Relaxed structures from a DFT study of SiH3SiHSiH3 adsorbed on Si-terminated NbSi2(10-12) precovered with 7.8 CH3 per nm²

They can include metastable forms and reference structures, such as a clean host or a free molecule. Learned potentials proposed many of the starting structures, and made any amorphous part.

A slab (C12H43Nb27Si63), relaxed in rev-vdW-DF2 with the first 45 atoms held:
145
Lattice="14.3393 0 0 -4.658 10.7008 0 0 0 25" pbc="T T F"
Si 10.837 1.617 6
Si 6.56 2.243 6.037
Si -0.275 5.184 6
Si 9.787 5.81 6.037
Si 2.952 8.751 6
Si -1.325 9.377 6.037
Si 13.782 0.504 6.487
Si 2.67 4.071 6.487
Si 5.897 7.638 6.487
Nb 8.364 0.541 6.881
Si 4.105 1.081 6.863
Nb 11.592 4.108 6.881
Si 7.332 4.648 6.863
Nb 0.479 7.674 6.881
Si 10.559 8.215 6.863
Nb 0.284 2.986 7.313
Nb 3.511 6.553 7.313
Nb 6.738 10.12 7.313
Nb 1.702 0.082 7.744
Nb 4.929 3.648 7.744
Nb 8.156 7.215 7.744
Si 9.119 3.031 7.763
Si -1.993 6.598 7.763
Si 1.234 10.165 7.763
Si 12.238 1.901 8.138
Si 1.126 5.468 8.138
Si 4.353 9.035 8.138
Si 6.803 2.023 8.588
Si 2.526 2.649 8.626
Si 10.03 5.59 8.588
Si 5.753 6.216 8.626
Si -1.082 9.157 8.588
Si 8.981 9.783 8.626
Si 9.748 0.911 9.076
Si -1.364 4.478 9.076
Si 1.863 8.045 9.076
Nb 4.331 0.947 9.47
Si 0.071 1.487 9.451
Nb 7.558 4.514 9.47
Si 3.298 5.054 9.451
Nb 10.785 8.081 9.47
Si 6.525 8.621 9.451
Nb 10.589 3.393 9.901
Nb -0.523 6.96 9.901
Nb 2.704 10.526 9.901
Nb 12.011 0.494 10.301
Si 5.062 3.459 10.33
Nb 0.9 4.035 10.334
Si 8.331 6.997 10.333
Nb 4.101 7.609 10.294
Si -2.808 10.56 10.324
Si 8.182 2.31 10.667
Si 11.434 5.862 10.688
Si 0.317 9.421 10.658
Si 5.018 10.229 11.148
Si 2.739 2.399 11.25
Si 12.859 3.078 11.173
Si 5.981 6.022 11.24
Si 1.728 6.642 11.247
Si 9.164 9.541 11.225
Si 5.703 1.372 11.727
Si -2.217 8.439 11.732
Si 8.89 4.923 11.792
Nb 0.257 1.314 12.044
Si 10.294 1.899 12.037
Nb 3.517 4.947 12.012
Nb 6.783 8.528 11.999
Si 2.534 8.993 12.066
Si -0.762 5.414 12.224
Nb 3.38 0.153 12.42
Nb 6.574 3.767 12.375
Nb 9.834 7.291 12.441
Nb 7.998 0.817 12.738
Nb 11.173 4.391 12.766
Si 4.509 7.7 12.832
Nb 0.049 8.05 12.844
Si 1.264 3.871 12.874
Si 12.324 2.014 13.252
Si 4.245 2.738 13.303
Si -3.752 9.79 13.269
Si 7.522 6.409 13.388
Si 1.127 10.336 13.45
Si 8.884 3.098 13.631
Si 7.827 10.383 13.644
Si -2.187 6.695 13.784
Si 5.239 9.957 13.76
Si 1.076 5.966 13.877
H 0.5 1.567 14.144
H 3.783 5.524 14.184
H 3.424 0.29 14.334
C 1.046 2.547 14.258
H 5.993 4.346 14.319
C 3.892 6.643 14.28
H 0.936 7.692 14.407
H 2.035 2.246 14.615
C 6.676 5.189 14.63
H 2.945 7.079 14.628
H 9.669 7.621 14.685
C 8.847 6.878 14.8
Si -1.039 9.388 14.797
H 7.683 0.811 14.861
C 12.156 3.081 14.858
H 11.479 3.98 14.866
C 6.682 0.289 14.999
H 0.515 3.027 15.088
H 4.594 6.774 15.112
H -1.222 3.437 15.239
C 4.224 2.76 15.256
H 7.428 4.776 15.303
H 5.991 5.774 15.255
H 9.252 6.017 15.342
H 8.13 7.41 15.448
H 6.066 1.006 15.551
H 11.698 2.429 15.614
H 5.255 2.854 15.629
C 9.011 3.092 15.571
H 3.682 3.651 15.606
C 5.073 9.423 15.616
Si -3.204 9.685 15.599
H 2.253 10.132 15.646
C 8.028 10.49 15.569
H 3.776 1.873 15.725
C 1.241 5.554 15.747
C -2.119 6.393 15.704
H 13.554 0.407 15.842
H 9.638 2.23 15.843
H 4.094 8.947 15.781
H 2.09 4.885 15.944
H -1.662 5.418 15.912
H 5.858 8.717 15.927
H 11.799 0.248 16.029
H 1.543 0.426 16.049
H 8.016 2.916 16.008
H 9.446 3.989 16.039
H 8.15 9.496 16.022
H -0.156 9.734 15.979
H 0.333 5.051 16.108
H 11.207 6.366 16.133
H -1.535 7.149 16.249
H 1.364 6.474 16.337
H 5.116 10.303 16.278
H 9.588 7.484 17.565
Si 10.409 8.73 17.635
H 9.61 9.755 18.378
H -2.713 8.421 18.453

A slab (C12H43Nb27Si63), relaxed in rev-vdW-DF2 with the first 45 atoms held:
145
Lattice="14.3393 0 0 -4.658 10.7008 0 0 0 25" pbc="T T F"
Si 10.837 1.617 6
Si 6.56 2.243 6.037
Si -0.275 5.184 6
Si 9.787 5.81 6.037
Si 2.952 8.751 6
Si -1.325 9.377 6.037
Si 13.782 0.504 6.487
Si 2.67 4.071 6.487
Si 5.897 7.638 6.487
Nb 8.364 0.541 6.881
Si 4.105 1.081 6.863
Nb 11.592 4.108 6.881
Si 7.332 4.648 6.863
Nb 0.479 7.674 6.881
Si 10.559 8.215 6.863
Nb 0.284 2.986 7.313
Nb 3.511 6.553 7.313
Nb 6.738 10.12 7.313
Nb 1.702 0.082 7.744
Nb 4.929 3.648 7.744
Nb 8.156 7.215 7.744
Si 9.119 3.031 7.763
Si -1.993 6.598 7.763
Si 1.234 10.165 7.763
Si 12.238 1.901 8.138
Si 1.126 5.468 8.138
Si 4.353 9.035 8.138
Si 6.803 2.023 8.588
Si 2.526 2.649 8.626
Si 10.03 5.59 8.588
Si 5.753 6.216 8.626
Si -1.082 9.157 8.588
Si 8.981 9.783 8.626
Si 9.748 0.911 9.076
Si -1.364 4.478 9.076
Si 1.863 8.045 9.076
Nb 4.331 0.947 9.47
Si 0.071 1.487 9.451
Nb 7.558 4.514 9.47
Si 3.298 5.054 9.451
Nb 10.785 8.081 9.47
Si 6.525 8.621 9.451
Nb 10.589 3.393 9.901
Nb -0.523 6.96 9.901
Nb 2.704 10.526 9.901
Nb 12.012 0.488 10.3
Si 5.063 3.45 10.32
Si 8.311 6.999 10.326
Nb 4.135 7.636 10.274
Si -2.771 10.576 10.342
Nb 0.913 4.072 10.409
Si 8.213 2.305 10.645
Si 11.439 5.862 10.669
Si 0.329 9.405 10.733
Si 1.739 6.681 11.126
Si 4.972 10.18 11.106
Si 9.165 9.544 11.248
Si 12.853 3.061 11.267
Si 5.99 6.018 11.271
Si 2.674 2.458 11.414
Si 5.651 1.365 11.74
Si 8.94 4.876 11.73
Si -2.115 8.443 11.824
Nb 0.264 1.308 11.99
Nb 3.576 5.02 11.951
Si 10.378 1.865 12.105
Si -0.772 5.476 12.091
Nb 6.737 8.517 12.095
Si 2.556 9.018 12.153
Nb 6.598 3.752 12.365
Nb 9.858 7.289 12.357
Nb 3.343 0.168 12.492
Nb 7.943 0.84 12.701
Nb 11.168 4.448 12.773
Si 4.407 7.591 12.818
Si 12.066 0.327 12.921
Nb 0.223 7.903 12.942
Si -3.685 9.818 13.129
Si 1.294 4.94 13.224
Si 4.185 2.848 13.285
Si 7.46 6.199 13.3
Si 1.056 10.344 13.534
Si 8.934 3.07 13.585
Si -2.148 6.692 13.684
Si 5.177 10.088 13.721
Si 2.492 6.913 13.997
H -1.512 3.992 14.207
Si 13.557 1.616 14.338
H 11.4 2.832 14.431
H 9.673 7.72 14.43
H 7.226 8.659 14.354
H 2.989 0.1 14.632
H 6.457 3.818 14.563
C 6.656 4.918 14.63
C 7.085 7.59 14.623
C 9.973 8.807 14.587
H 7.733 0.933 14.746
C 12.42 3.108 14.75
C 6.679 0.523 14.94
H 5.704 5.372 14.929
H 0.87 3.182 14.967
C 0.929 4.28 14.983
H 9.064 9.296 14.953
H 6.114 7.473 15.114
C 3.858 2.883 15.172
H 6.129 1.377 15.35
H 2.895 2.423 15.429
H 0.013 4.701 15.407
H 7.887 7.405 15.357
H -3.646 8.745 15.409
C 9.167 3.255 15.498
H 3.843 3.932 15.497
H 7.373 5.004 15.458
C -2.533 6.36 15.549
H 1.76 4.55 15.643
Si 0.191 8.272 15.602
C 5.33 10.03 15.638
H 10.812 5.896 15.653
H 2.21 10.494 15.738
H 4.634 2.369 15.752
H 9.926 2.534 15.834
H 12.373 3.386 15.813
H 9.487 4.252 15.835
H 3.956 6.005 15.831
C 3.117 6.717 15.799
H 9.871 0.365 15.993
H 8.224 3.005 16.009
H -1.79 5.669 15.969
H 6.281 9.639 16.023
Si -1.199 10.127 15.967
C 13.833 0.931 16.101
H 4.511 9.441 16.079
H 0.293 0.189 16.189
H -2.528 7.268 16.166
H 3.485 7.686 16.165
H 1.441 8.882 16.19
H 12.906 0.511 16.526
H 2.346 6.375 16.504
H -2.512 9.855 16.642
H -0.226 1.794 16.727
H 4.06 0.543 16.759
H -0.124 5.599 17.592
Si -0.166 7.098 17.653
H -1.465 7.452 18.314
H 0.927 7.511 18.593

A slab (C12H36Nb27Si60), relaxed in rev-vdW-DF2 with the first 45 atoms held:
135
Lattice="14.3393 0 0 -4.658 10.7008 0 0 0 25" pbc="T T F"
Si 10.837 1.617 6
Si 6.56 2.243 6.037
Si -0.275 5.184 6
Si 9.787 5.81 6.037
Si 2.952 8.751 6
Si -1.325 9.377 6.037
Si 13.782 0.504 6.487
Si 2.67 4.071 6.487
Si 5.897 7.638 6.487
Nb 8.364 0.541 6.881
Si 4.105 1.081 6.863
Nb 11.592 4.108 6.881
Si 7.332 4.648 6.863
Nb 0.479 7.674 6.881
Si 10.559 8.215 6.863
Nb 0.284 2.986 7.313
Nb 3.511 6.553 7.313
Nb 6.738 10.12 7.313
Nb 1.702 0.082 7.744
Nb 4.929 3.648 7.744
Nb 8.156 7.215 7.744
Si 9.119 3.031 7.763
Si -1.993 6.598 7.763
Si 1.234 10.165 7.763
Si 12.238 1.901 8.138
Si 1.126 5.468 8.138
Si 4.353 9.035 8.138
Si 6.803 2.023 8.588
Si 2.526 2.649 8.626
Si 10.03 5.59 8.588
Si 5.753 6.216 8.626
Si -1.082 9.157 8.588
Si 8.981 9.783 8.626
Si 9.748 0.911 9.076
Si -1.364 4.478 9.076
Si 1.863 8.045 9.076
Nb 4.331 0.947 9.47
Si 0.071 1.487 9.451
Nb 7.558 4.514 9.47
Si 3.298 5.054 9.451
Nb 10.785 8.081 9.47
Si 6.525 8.621 9.451
Nb 10.589 3.393 9.901
Nb -0.523 6.96 9.901
Nb 2.704 10.526 9.901
Nb 12.017 0.486 10.307
Si 5.062 3.443 10.323
Si 8.312 7.002 10.341
Nb 4.138 7.636 10.285
Si -2.796 10.575 10.328
Nb 0.899 4.07 10.384
Si 8.207 2.304 10.668
Si 11.426 5.864 10.675
Si 0.328 9.416 10.704
Si 1.749 6.66 11.102
Si 4.972 10.187 11.118
Si 2.683 2.452 11.282
Si 12.843 3.054 11.284
Si 5.977 6.01 11.286
Si 9.188 9.561 11.283
Si 5.665 1.359 11.739
Si -2.139 8.468 11.746
Si 8.927 4.875 11.769
Nb 0.27 1.316 11.979
Nb 3.551 5.002 11.982
Si -0.761 5.443 12.049
Si 10.391 1.889 12.133
Nb 6.736 8.521 12.113
Si 2.537 9.004 12.108
Nb 3.354 0.201 12.414
Nb 6.574 3.74 12.395
Nb 9.84 7.311 12.405
Nb 7.938 0.817 12.734
Nb 11.172 4.447 12.805
Si 4.402 7.591 12.842
Nb 0.179 7.896 12.838
Si 12.083 0.356 12.932
Si 4.125 2.771 13.187
Si -3.621 9.858 13.183
Si 1.286 5.028 13.259
Si 7.426 6.215 13.319
Si -2.172 6.725 13.525
Si 1.032 10.276 13.52
Si 8.889 3.066 13.592
Si 5.218 10.14 13.752
Si 2.44 7.047 13.986
Si 13.6 1.662 14.332
H -1.454 4.064 14.283
H 11.455 2.89 14.427
H 7.277 8.693 14.375
H 3.134 0.663 14.535
H 9.757 7.777 14.528
H 6.372 3.87 14.589
C 7.117 7.628 14.645
C 3.407 1.763 14.67
C 6.586 4.968 14.654
C 10.025 8.871 14.673
H 7.634 0.855 14.837
C 12.471 3.16 14.781
H 5.626 5.433 14.918
H -0.175 7.892 14.926
C 6.627 0.339 15.013
H 2.462 2.223 14.983
H 0.783 3.299 15.019
C 1.005 4.375 15.049
C -1.203 7.404 15.045
H 9.109 9.354 15.03
H 6.155 7.53 15.156
H 7.931 7.417 15.356
H 6.03 1.103 15.528
H 4.106 1.751 15.518
C 9.228 3.399 15.466
H 7.284 5.055 15.497
H -3.594 8.834 15.502
H 1.947 4.504 15.599
H 0.2 4.882 15.599
H -1.777 8.176 15.572
H 9.628 4.401 15.697
H -1.004 6.57 15.734
C 5.421 10.058 15.67
H 2.221 10.236 15.72
H 9.948 2.654 15.832
H 12.392 3.404 15.852
C 2.784 7.033 15.869
H 8.292 3.261 16.031
H 6.449 9.865 16.008
H 0.51 0.343 16.147
H 9.762 0.336 16.064
C -0.378 0.986 16.094
H 3.593 6.335 16.137
H 4.769 9.292 16.116
H 3.091 8.043 16.181
H 1.884 6.763 16.44
H 13.106 0.447 16.533
H -0.19 1.865 16.732
